Within DFT (r2SCAN), tetragonal copper manganese arsenide (space group P4/nmm) is found to have a dω/dP of the highest-frequency phonon of 4.0 cm-1/GPa, a mode Grüneisen parameter of the highest-frequency phonon of 1.43, a lowest mode Grüneisen parameter γ_i, excluding modes below 50 cm-1 of 1.43 and an incompressibility of 83 GPa.
Within DFT (r2SCAN), Li7SbO6 (space group R3) is found to have a dω/dP of the highest-frequency phonon of 8.8 cm-1/GPa, a mode Grüneisen parameter of the highest-frequency phonon of 1.24, a lowest mode Grüneisen parameter γ_i, excluding modes below 50 cm-1 of 0.81 and an incompressibility of 98 GPa.
Sc3GeS2 (space group Immm) was studied in DFT (r2SCAN), where its dω/dP of the highest-frequency phonon equals 6.8 cm-1/GPa, its mode Grüneisen parameter of the highest-frequency phonon equals 2.16, its lowest mode Grüneisen parameter γ_i, excluding modes below 50 cm-1 equals 0.3 and its incompressibility equals 94 GPa.
FeRh2Se4 (space group C2/m) was studied in DFT (r2SCAN), where its dω/dP of the highest-frequency phonon equals 2.6 cm-1/GPa, its mode Grüneisen parameter of the highest-frequency phonon equals 0.83, its lowest mode Grüneisen parameter γ_i, excluding modes below 50 cm-1 equals -0.3 and its incompressibility equals 76 GPa.
Within DFT (r2SCAN), ordered TiGe0.5Si1.5 (space group Pmmn) is found to have a dω/dP of the highest-frequency phonon of 4.7 cm-1/GPa, a mode Grüneisen parameter of the highest-frequency phonon of 1.43, a lowest mode Grüneisen parameter γ_i, excluding modes below 50 cm-1 of 0.95 and an incompressibility of 124 GPa.
YAgHfS4 (space group Imma) was studied in DFT (r2SCAN), where its dω/dP of the highest-frequency phonon equals 6.7 cm-1/GPa, its mode Grüneisen parameter of the highest-frequency phonon equals 1.30, its lowest mode Grüneisen parameter γ_i, excluding modes below 50 cm-1 equals -1.4 and its incompressibility equals 68 GPa.
L12 MgAg3 was studied in DFT (r2SCAN), where its dω/dP of the highest-frequency phonon equals 4.9 cm-1/GPa, its mode Grüneisen parameter of the highest-frequency phonon equals 1.98, its lowest mode Grüneisen parameter γ_i, excluding modes below 50 cm-1 equals 1.98 and its incompressibility equals 88 GPa.
Within DFT (r2SCAN), Zr3AlN (space group Cmcm) is found to have a dω/dP of the highest-frequency phonon of 4.9 cm-1/GPa, a mode Grüneisen parameter of the highest-frequency phonon of 1.41, a lowest mode Grüneisen parameter γ_i, excluding modes below 50 cm-1 of 0.6 and an incompressibility of 145 GPa.
Within DFT (r2SCAN), potarite (PdHg) is found to have a dω/dP of the highest-frequency phonon of 3.6 cm-1/GPa, a mode Grüneisen parameter of the highest-frequency phonon of 3.00, a lowest mode Grüneisen parameter γ_i, excluding modes below 50 cm-1 of 3.0 and an incompressibility of 129 GPa.
Within r2SCAN+rVV10, Hg3SeS2 (space group Cc) is found to have a dω/dP of the highest-frequency phonon of 7.9 cm-1/GPa, a mode Grüneisen parameter of the highest-frequency phonon of 1.67, a lowest mode Grüneisen parameter γ_i, excluding modes below 50 cm-1 of 1.1 and an incompressibility of 59 GPa.
ordered Cd0.5Zn0.5Se (space group Pmn2_1) was studied in r2SCAN+rVV10, where its dω/dP of the highest-frequency phonon equals 6.0 cm-1/GPa, its mode Grüneisen parameter of the highest-frequency phonon equals 1.64, its lowest mode Grüneisen parameter γ_i, excluding modes below 50 cm-1 equals -1.7 and its incompressibility equals 60 GPa.
Sr3BiN (space group Pm-3m) was studied in r2SCAN+rVV10, where its dω/dP of the highest-frequency phonon equals 7.6 cm-1/GPa, its mode Grüneisen parameter of the highest-frequency phonon equals 1.56, its lowest mode Grüneisen parameter γ_i, excluding modes below 50 cm-1 equals 0.4 and its incompressibility equals 49 GPa.
epsilon-nickel nitride was studied in DFT (r2SCAN), where its dω/dP of the highest-frequency phonon equals 3.5 cm-1/GPa, its mode Grüneisen parameter of the highest-frequency phonon equals 1.25, its lowest mode Grüneisen parameter γ_i, excluding modes below 50 cm-1 equals 0.19 and its incompressibility equals 222 GPa.
Within r2SCAN+rVV10, Ba(OH)I·4H2O (space group P-1) is found to have a dω/dP of the highest-frequency phonon of 2.4 cm-1/GPa, a mode Grüneisen parameter of the highest-frequency phonon of 0.02, a lowest mode Grüneisen parameter γ_i, excluding modes below 50 cm-1 of -0.78 and an incompressibility of 28 GPa.
Sc3MgN (space group Pm-3m) was studied in DFT (r2SCAN), where its dω/dP of the highest-frequency phonon equals 8.4 cm-1/GPa, its mode Grüneisen parameter of the highest-frequency phonon equals 2.07, its lowest mode Grüneisen parameter γ_i, excluding modes below 50 cm-1 equals 0.35 and its incompressibility equals 97 GPa.
Within DFT (r2SCAN), Mg3V2Al18 (space group Fd-3m) is found to have a dω/dP of the highest-frequency phonon of 7.2 cm-1/GPa, a mode Grüneisen parameter of the highest-frequency phonon of 1.60, a lowest mode Grüneisen parameter γ_i, excluding modes below 50 cm-1 of 0.3 and an incompressibility of 94 GPa.